Computed values

Crystal  Symmetry  System  Functional  Result
Ru9Rh6PdAu8  C2/m  -  DFT-r2SCAN  ρ 14.87 g/cc; E_hull (compound itself excluded from the hull) 60 meV per atom; cohesive energy of the solid 4.99 eV/atom; total density of states (TDOS) at E_F 0.81 per eV per atom
MoZn14Mg6Te3O32  C2, #5  -  DFT-HSE06  calculated E_gap with SO coupling 3.29 eV; E_hull (compound itself excluded from the hull) 38 meV per atom
CuCdAlTe3  Cm  -  r2SCAN+rVV10  hydrogenic donor ionization energy E_D 15.9 meV; orbit radius of a donor electron in the hydrogenic model 42.5 Å; static dielectric constant for point-charge screening 10.6
CrB-type AlHf  Cmcm, #63  (112) slab  DFT-r2SCAN  vacuum work function 4.01 eV